Relaxed structures from a DFT study of atomic H adsorbed on Co/Si-terminated CoSi(100) precovered with 3.2 Me-amd per nm²

They can include metastable forms and reference structures, such as a clean host or a free molecule. Learned potentials proposed many of the starting structures, and made any amorphous part.

A slab (C20Co64H45N10Si64), relaxed in rev-vdW-DF2 with the first 64 atoms held:
203
Lattice="12.4992 0 0 0 12.4992 0 0 0 25" pbc="T T F"
Co 0 2.219 6
Co 6.25 2.219 6
Co 3.125 5.344 6
Co 9.374 5.344 6
Co 0 8.469 6
Co 6.25 8.469 6
Co 3.125 11.594 6
Co 9.374 11.594 6
Si 0.983 0 6.055
Si 7.232 0 6.055
Si 4.107 3.125 6.055
Si 10.357 3.125 6.055
Si 0.983 6.25 6.055
Si 7.232 6.25 6.055
Si 4.107 9.374 6.055
Si 10.357 9.374 6.055
Si 4.687 0.58 6.874
Si 10.937 0.58 6.874
Co 2.468 1.562 6.929
Co 8.718 1.562 6.929
Si 1.562 3.704 6.874
Si 7.812 3.704 6.874
Co 5.593 4.687 6.929
Co 11.842 4.687 6.929
Si 4.687 6.829 6.874
Si 10.937 6.829 6.874
Co 2.468 7.812 6.929
Co 8.718 7.812 6.929
Si 1.562 9.954 6.874
Si 7.812 9.954 6.874
Co 5.593 10.937 6.929
Co 11.842 10.937 6.929
Co 4.687 2.468 8.21
Co 10.937 2.468 8.21
Co 1.562 5.593 8.21
Co 7.812 5.593 8.21
Co 4.687 8.718 8.21
Co 10.937 8.718 8.21
Co 1.562 11.842 8.21
Co 7.812 11.842 8.21
Si 0.58 1.562 8.264
Si 6.829 1.562 8.264
Si 3.704 4.687 8.264
Si 9.954 4.687 8.264
Si 0.58 7.812 8.264
Si 6.829 7.812 8.264
Si 3.704 10.937 8.264
Si 9.954 10.937 8.264
Co 5.344 0 9.139
Co 11.594 0 9.139
Si 3.125 0.983 9.084
Si 9.374 0.983 9.084
Co 2.219 3.125 9.139
Co 8.469 3.125 9.139
Si 0 4.107 9.084
Si 6.25 4.107 9.084
Co 5.344 6.25 9.139
Co 11.594 6.25 9.139
Si 3.125 7.232 9.084
Si 9.374 7.232 9.084
Co 2.219 9.374 9.139
Co 8.469 9.374 9.139
Si 0 10.357 9.084
Si 6.25 10.357 9.084
Co 0.017 2.228 10.428
Co 6.263 2.233 10.429
Co 3.137 5.331 10.418
Co 9.388 5.349 10.421
Co 0.008 8.473 10.417
Co 6.27 8.465 10.419
Co 3.142 11.605 10.42
Co 9.396 11.598 10.426
Si 0.987 0.012 10.486
Si 7.242 0.003 10.491
Si 4.105 3.122 10.508
Si 10.361 3.116 10.505
Si 0.977 6.218 10.489
Si 7.234 6.24 10.499
Si 4.114 9.365 10.467
Si 10.353 9.366 10.486
Si 4.695 0.568 11.294
Si 10.965 0.553 11.339
Co 8.748 1.517 11.333
Si 1.575 3.66 11.348
Si 7.814 3.684 11.302
Si 4.702 6.81 11.309
Si 10.947 6.809 11.319
Co 2.477 7.768 11.272
Si 1.588 9.94 11.273
Si 7.843 9.94 11.322
Co 5.609 10.907 11.274
Co 11.849 10.925 11.317
Co 2.482 1.534 11.359
Co 5.597 4.67 11.363
Co 11.855 4.661 11.358
Co 8.725 7.787 11.352
Co 4.73 2.444 12.611
Co 10.992 2.449 12.607
Co 1.603 5.564 12.602
Co 7.841 5.57 12.601
Co 4.725 8.749 12.576
Co 10.943 8.718 12.595
Co 1.61 11.833 12.58
Co 7.883 11.876 12.601
Si 3.724 4.627 12.821
Si 9.992 4.696 12.833
Si 0.602 7.779 12.767
Si 6.842 7.764 12.782
Si 3.731 10.943 12.82
Si 9.953 10.892 12.818
Si 0.594 1.51 12.859
Si 6.862 1.586 12.857
Co 8.495 3.077 13.357
Si 3.178 7.181 13.4
Co 2.225 9.299 13.377
Si 0.115 10.211 13.38
Si 6.323 10.33 13.385
Co 5.395 12.438 13.352
Co 2.258 2.983 13.525
Co 5.327 6.195 13.495
Co 11.649 6.199 13.462
Co 8.433 9.267 13.53
Co 11.645 12.295 13.547
Si 3.238 0.876 13.619
Si 9.548 0.933 13.62
Si 9.443 7.146 13.618
Si 0.042 4.053 13.65
Si 6.32 4.062 13.655
H 9.593 4.915 15.396
N 5.488 6.316 15.425
N 11.937 6.351 15.381
N 9.011 6.923 15.413
H 5.293 8.395 15.367
H 11.449 8.381 15.442
N 2.993 0.714 15.457
N 9.482 0.755 15.462
H 12.069 1.998 15.512
H 7.97 2.145 15.471
N 2.493 2.968 15.451
N 5.936 4.049 15.495
N 12.154 4.066 15.478
H 2.079 5.018 15.477
N 8.408 9.148 15.471
H 3.362 11.155 15.503
N 11.525 12.193 15.479
H 5.776 1.971 15.597
H 8.116 11.203 15.616
H 0.985 11.515 15.633
C 12.037 7.654 16.021
H 0.586 8.014 16.016
C 10.47 0.13 16.14
C 2.757 1.864 16.135
C 2.517 4.257 16.134
C 5.713 5.23 16.138
C 12.094 5.264 16.111
C 9.072 5.619 16.059
C 5.203 7.58 16.097
C 8.609 8.007 16.112
C 8.455 1.463 16.19
C 12.004 2.831 16.221
H 8.065 5.211 16.227
C 8.004 10.315 16.246
C 3.43 12.021 16.178
C 5.778 2.834 16.278
H 3.554 4.568 16.319
C 0.098 11.593 16.265
H 4.162 7.599 16.475
H 6.936 10.253 16.545
H 4.484 12.101 16.509
H 7.677 0.79 16.596
H 12.334 10.575 16.613
H 11.017 2.786 16.714
H 4.818 2.844 16.805
H 5.885 7.791 16.934
H 8.862 2.081 17.011
H 0.285 2.683 16.988
H 6.567 2.703 17.037
H 9.612 5.649 17.016
H 1.976 4.261 17.09
H 11.672 7.656 17.062
H 2.801 11.813 17.057
H 8.612 10.447 17.155
H 0.354 12.204 17.15
C 2.796 1.806 17.645
C 5.722 5.221 17.65
C 12.233 5.344 17.614
C 8.453 7.897 17.611
C 10.369 12.479 17.639
H 0.614 5.949 17.882
H 8.088 6.907 17.905
H 9.339 0.096 17.992
H 1.956 1.194 18.015
H 3.719 1.327 18.005
H 4.845 4.684 18.047
H 6.612 4.696 18.032
H 7.762 8.648 18.006
H 10.73 11.49 17.951
H 2.723 2.795 18.107
H 12.345 4.356 18.072
H 11.361 5.831 18.077
H 5.705 6.231 18.067
H 9.429 8.048 18.105
H 10.991 0.732 18.155
